formula	space group	functional	result
As2Cd	I4122, #98	sX-LDA	photon energy at which the absorption coefficient reaches 10 μm⁻¹ 1.843 eV; R at 589 nm 43.74 %; refractive index at 589 nm 4.729; optical extinction coefficient at a wavelength of 589 nm 0.897; refractive index at 193 nm 1.241; optical extinction coefficient at a wavelength of 193 nm 2.242
TiAg2Al	P4/mmm	PET-OMat-S (machine-learned potential)	average volume per atom 16.9 Å3/atom